First-principles data

[PBE0-D3(BJ)//ωB97X-D3(BJ)] TeO(g) + e⁻ → Te⁻(g) + O(g) (remark: not checked against measurements): thermodynamic energy threshold E_thr at 0 K = 1.77 eV
[r²SCAN] Ge (Fd-3m, No. 227), in shear on (111) along [-1-12], other stresses relaxed (remark: not checked against measurements; in r2SCAN an instability sets in before the peak): engineering shear strain at peak shear stress = 24.5 %
[r²SCAN-D4/SMD//B3LYP-D4] the aqueous cleavage of the In-P bond of InCl2(H2O)-PH2 (a cluster model of InP) by water, 3 further explicit waters, in pure water, hydrolysis (remark: this method missed its lab check; includes the metal's uptake of water; the metal may hold too few waters): reactant-complex free energy at 25 °C, referenced to the free reactants = 0.0 kJ/mol, free energy of TS1 (H transfer) relative to isolated reactants at 25 °C = 62.1 kJ/mol, G_rel of the intermediate (bond retained, no new ligand but H₂O on the metal, T = 25 °C, isolated reactants as zero) = 19.3 kJ/mol, Gibbs energy at 25 °C of the second transition state, where the indium–phosphorus bond breaks, referenced to infinitely separated reactants = 34.9 kJ/mol, Gibbs energy ΔG of the post-reactive complex relative to the reactants at infinite separation (25 °C) = 29.4 kJ/mol
[HSE06 on r²SCAN+rVV10 geometries] t-HfO2:Mn (P42/nmc) with 9.38% Mn on the cation sublattice and 4.69% charge-compensating V_O on the O sublattice, stress-free, one quasi-random Hf29Mn3O61 cell (remark: not checked against measurements; the tetragonal cell is distorted, and is tetragonal only on average): calculated electronic band gap (counting any defect levels) = 4.01 eV
[r²SCAN on r²SCAN+rVV10 geometries] Al2O3(0001) (α phase, clean surface), surface O atom (bonded to 3 Al, and to Si of the adsorbate; 0.1 Å above the adsorbate-free surface's top heavy atom; one of 3 alike) beside reacted Si2Cl6 (split into Cl5Si2 (on Al and O) and Cl (on Al)), coverage 0.73 per nm² (remark: other products may be lower): ground-state Bader charge of O = -1.67 e, O Bader charge (core-hole state, incl. hole charge) = -0.98 e, full span of initial-state O 1s XPS shifts within the set of like atoms (highest − lowest) = 0.11 eV
[GGA-PBEsol] fluorite-type CoSi2 (Fm-3m, No. 225), interstitial helium atom, in the lowest form on its migration path (remark: not checked against measurements): elastic dipole P, with P_ij = P δ_ij (positive for expansion of the host) = 4.2 eV
[r²SCAN+rVV10//rev-vdW-DF2] Rh–CH3C(O)CHC(CH2)O bond cleavage in Rh(CH3C(O)CHC(CH2)O)(CO)2*, yielding Rh(CO)2* and CH3C(O)CHC(CH2)O*, on Rh(111) (remark: this method puts whole depositions too far uphill; the slab's lower magnetic state isn't used): energy change of the surface reaction, each species adsorbed on its own = 0.27 eV
[DD-PBE0 on HSE06 geometries] m-ZrO2, lanthanum-for-zirconium substitution, charge 0, spin 1/2, about C1 symmetry, nucleus: La with 7 O at 2.25 to 2.44 Å, part of the defect, 2.37 Å from the atom with the most spin (remark: a lower, rearranged state exists): Voronoi atomic spin population ρ = 0.023 electrons
[r²SCAN ΔSCF on r²SCAN+rVV10 geometries] amorphous InGaZnO4 with 6.9 OH groups/nm², Cl atom (bonded to Hf; accepting an H bond from O; Cl-Hf 2.54 Å; one of 3 alike) of intact adsorbed HfCl4, coverage 0.86 per nm² (remark: not checked against measurements; one small patch, and a learned potential made the glass; the surface is metastable, as it has a lower form; a bond of the surface opens): Cl 2p3/2 core-level shift (CLS) from the line of Cl bound to Hf in gas-phase HfCl4 = -3.36 eV, initial-state term of ΔE_B(Cl 2p3/2) relative to Cl attached to Hf in HfCl4 gas = -1.98 eV, final-state contribution to the Cl 2p3/2 core-level shift relative to Cl bonded to Hf in gas-phase HfCl4 = -1.38 eV
[RPBE//r²SCAN+rVV10] clean Si(001)-2×1, with one C atom in the nearest like top site that isn't bonded to the site, reaction PH3(g) → PH2* + H* (dissociative adsorption) at the two atoms of one dimer (bare Si and bare Si), 2.36 nm² cell (remark: r2SCAN+rVV10 missed its lab check on barriers): E_a from the adsorbed state = 0.64 eV, apparent activation energy (TS relative to the separated reactants) = -0.08 eV, activation energy for the back reaction = 1.73 eV
[detailed balance with unit sticking on r²SCAN+rVV10//rev-vdW-DF2] SiI3N(C(CH3)(NCH3))(CH3) adsorbed on Co/Si-terminated CoSi(100) (remark: the same calculation in rev-vdW-DF2 missed its lab check on binding energies; a lower, chelated state may have been missed; some starts fell apart, so it may be short-lived; the slab's lower magnetic state isn't used): log10 k_des (s⁻¹) at 200 °C = -2.3, log10 k_des (s⁻¹) at 300 °C = 1.8, log10 k_des (s⁻¹) at 400 °C = 4.7
[r²SCAN+rVV10//rev-vdW-DF2] Co3Si (P6_3/mmc, No. 194) (remark: only collinear orders in a small cell were searched): total magnetic moment per formula unit = 3.88 μ_B, maximum atomic magnetic moment μ_max = 1.33 μ_B
[r²SCAN-D4//ωB97X-D3(BJ)] gas-phase dissociative electron attachment e⁻ + AlH2(SMe) → AlH(SMe) + H⁻ (remark: not checked against measurements): thermodynamic energy threshold E_thr at 0 K = 2.71 eV
[r²SCAN ΔSCF on r²SCAN+rVV10 geometries] hydroxylated monoclinic HfO2(-111), with 2.3 terminal OH and 2.3 bridging OH per nm², C atom (bonded to 2 H and 2 C; one of 2 alike) of intact adsorbed BuNH2, coverage 0.76 per nm² (remark: not checked against measurements): core-level C 1s binding-energy shift (relative to C bonded to 2 H and 2 C in gaseous BuNH2, 1.52 and 1.52 Å from its heavy neighbours) = -0.37 eV, initial-state part of the C 1s shift (relative to C bonded to 2 H and 2 C in gaseous BuNH2, 1.52 and 1.52 Å from its heavy neighbours) = 0.62 eV, final-state (screening) part of the C 1s shift (relative to C bonded to 2 H and 2 C in gaseous BuNH2, 1.52 and 1.52 Å from its heavy neighbours) = -0.99 eV
[LDA on r²SCAN+rVV10 geometries] unsupported (100) nanosheet comprising 8 cationic layers of t-Hf0.5Zr0.5O2 (P42/nmc), indexed on a 3.6 × 3.6 × 5.2 Å cell, Hf and Zr in alternate planes, with 1 H2O taken up on each face per 37 Å² cell (remark: the same calculation in r2SCAN+rVV10 missed its lab check; it may have no barrier to the lower form; only metastable): γ_surf (mean of both faces, relative to the crystal and free H2O at 0 K) = 0.74 J/m^2
[r²SCAN+rVV10] polar orthorhombic (Pca21) ZrO2 with La on 6.25% of the cation sites and Nb on 6.25% of the cation sites, stress-free, one quasi-random Zr28La2Nb2O64 cell, uniform polarization reversal with oxygen crossing the cation planes, through Pbcm (remark: not checked against measurements): ΔE_sw (switching barrier) = 115.6 meV per formula unit, ΔE between final and initial polarization states, E_final − E_initial, with dopants kept on their original sites = 1.7 meV per formula unit, spontaneous polarization P_s (half the switched charge along c) = 67.2 μC/cm²
[r²SCAN] amorphous Ga-Zn oxide (Ga:Zn = 2:1), O atom (bonded to 3 Ga; 3.27 Å from the defect) at an O vacancy holding two H (charge 0; as two H on metals; the missing O was bonded to 3 Ga; nearest metals Ga at 1.6 Å, Ga at 2.2 Å, Ga at 3.1 Å, Zn at 3.2 Å and Ga at 3.3 Å) (remark: not checked against measurements; a learned potential made the glass; with the core hole its sign may differ): O 1s binding energy shift in the initial-state approximation, relative to the O mean in the pristine film = 0.10 eV, O 1s binding energy shift without final-state effects, relative to the same atom in the absence of the defect = 0.33 eV
[PBE0-D4//rev-vdW-DF2] Mo4F20(s), molecular crystal, space group C2/m, 1 formula unit per primitive cell (remark: the same calculation in rev-vdW-DF2 missed its lab check on differences between like compounds; melting and decomposition are ignored; the crystal's vibrations may need more k-points; a very soft mode may overstate the entropy and pressure): log₁₀[p_vap(-75 °C)/Pa] = -6.5, log₁₀[p_vap(-25 °C)/Pa] = -1.2, log₁₀[p_vap(25 °C)/Pa] = 2.3, sublimation temperature T_sub at a vapour pressure of 1 mmHg = 296 K
[scalar-relativistic r²SCAN] two-atom system of uncharged P and La in free space, lowest electronic state found: E_HOMO at R = 0.6 Å = -4.07 eV, E_HOMO at R = 0.7 Å = -4.16 eV, E_HOMO at R = 0.8 Å = -4.12 eV, E_HOMO at R = 0.9 Å = -3.44 eV, E_HOMO at R = 1 Å = -4.04 eV, E_HOMO at R = 1.1 Å = -2.73 eV
[ωB97M-V//r²SCAN+rVV10] a-Si3N4 with an areal density of 4.3 per nm² for NH2 and 4.3 per nm² for NH, reaction NH2* + BuCCH → C6H9* + NH3 (BuCCH = 1-hexyne), 1.16 nm² cell (remark: r2SCAN+rVV10 missed its lab check on barriers; its edge-sharing tetrahedra may be unusually reactive; one patch of a glass that a learned potential made; the slab has a lower form): activation barrier relative to the adsorbed state = 1.96 eV, apparent barrier (transition state vs. separated reactants) = 1.13 eV
[optB88-vdW//rev-vdW-DF2] (CH3)3CNH2 on acac-precovered Ru(0001) (2.5 acac/nm²), 1.59 nm² cell, acac: acetylacetonate (remark: the same calculation in rev-vdW-DF2 missed its lab check on clean surfaces; the clean surface's cell may differ in width): ΔE_ads relative to the clean surface (positive = weaker adsorption) = 0.45 eV
[LAK on r²SCAN geometries] amorphous indium gallium zinc oxide with an atomic ratio of In:Ga:Zn = 1:1:2, Zn atom (bonded to 4 O; 3.35 Å from the defect) at an O vacancy holding one H (charge +1; as H on metal; the missing O was bonded to 1 In and 2 Zn; nearest metals Zn at 1.8 Å, Zn at 1.9 Å, In at 2.8 Å, Zn at 2.8 Å and Zn at 3.3 Å) (remark: such values missed their lab check; a learned potential made the glass; the sign means little, as η is near 1): C_Q (e²qQ/h) of ⁶⁷Zn = 13.7 MHz
[HSE06 on r²SCAN geometries] amorphous gallium-zinc oxide (1:2 Ga:Zn), Zn atom (bonded to 4 O at 1.93 to 2.04 Å), defect-free, quenched sample 2 (remark: such values missed their lab check; a learned potential made the glass): C_Q (e²qQ/h) of ⁶⁷Zn = -11.1 MHz
[r²SCAN+rVV10//rev-vdW-DF2] reaction Ir(C2H4)2(Cp)* + O* → Ir(cyclo[CCHCHCHCH])(C2H4)2* + OH* on Ir(211) (remark: this method puts whole depositions too far uphill): energy change of the surface reaction, each species adsorbed on its own = -1.88 eV
[ωB97M-V/C-PCM//B3LYP-D4] the aqueous cleavage of the Si-O bond of Si(OH)3-OH by H3PO4 with H3O⁺, 3 further explicit waters, etchant at 1 mol/L, its parts already together, associative path (remark: this method missed its lab check; the change with temperature is unreliable): log10(k_Eyring/s⁻¹) per bond at 80 °C with 1 mol/L pre-associated etchant = 4.1, log10(k_Eyring/s⁻¹) per bond at 160 °C with 1 mol/L pre-associated etchant = 3.9
[optB88-vdW//rev-vdW-DF2] the reaction Al(N(CH3)2)(Me-amd)* → Al(N(CH3)2)* + Me-amd* on Al/Co-terminated CoAl(110), Me-amd: N,N'-dimethylacetamidinate (remark: the same calculation in rev-vdW-DF2 missed its lab check): reaction barrier measured from the adsorbed reactant = 0.70 eV
[r²SCAN + harmonic transition-state theory] an extra H atom in amorphous Pd78Cu6Si16, mean over cells, no tunneling (remark: this method missed its lab check on diffusion barriers; for H in metallic glasses such barriers are mostly above the measured ones; leaves out a cell whose lowest site has an imaginary mode; a learned potential made the glass; may be off by several orders of magnitude): diffusion coefficient at 25 °C as log₁₀(D/(m²/s)) = -13.0, diffusion coefficient at 100 °C as log₁₀(D/(m²/s)) = -11.7, diffusion coefficient at 400 °C as log₁₀(D/(m²/s)) = -9.5
[transition-state theory on optB88-vdW//r²SCAN+rVV10] Si(100)-(2×1), with one H on each dimer atom, carrying the product of Si-H* + MoCl5 → Si-MoCl4* + HCl, H2 adsorbed, 1.18 nm² cell, gas at 10 Pa (remark: not checked against measurements): log10 of the fractional coverage of physisorbed or chemisorbed intact molecules in equilibrium with the gas at 250 °C, not counting reactions = -6.9
[B2GP-PLYP-D3(BJ)//ωB97X-D3(BJ)] gas-phase dissociative ionization e⁻ + nHexNH2 → NH2CH2CH2CH2CH2⁺ (rearranged) + C2H5 + 2 e⁻, parent molecule: hexylamine (remark: this method's mean absolute error is over its lab check's limit): thermodynamic energy threshold E_thr at 0 K = 8.74 eV
[HSE06 on r²SCAN geometries] amorphous indium gallium zinc oxide with an atomic ratio of In:Ga:Zn = 1:4:1, Ga atom (bonded to 4 O; 3.52 Å from the defect) at an O vacancy (charge +2; the missing O was bonded to 3 Ga; nearest metals Ga at 2.0 Å, Ga at 2.1 Å, Ga at 2.2 Å, Ga at 2.9 Å and Ga at 3.5 Å) (remark: such values missed their lab check; a learned potential made the glass; includes a lasting rearrangement of the glass): gallium-71 quadrupolar coupling C_Q = 15.8 MHz
[rev-vdW-DF2] elementary step Mo(CO)3* + * → Mo(CO)2* + CO* on Mo(111) (remark: this method puts whole depositions too far uphill): energy change of the surface reaction, each species adsorbed on its own = -0.11 eV
[optB88-vdW on rev-vdW-DF2 geometries] bare Au(111), ordered monolayer of the carboxylic acid C5H10O2 (R-COOH → RCOO* + ½ H2, R = butyl), 5.49 molecules per nm², 2 per cell (remark: not checked against measurements; noisy by about 0.05 eV; without the herringbone reconstruction): work function Φ of the uncoated substrate = 5.49 eV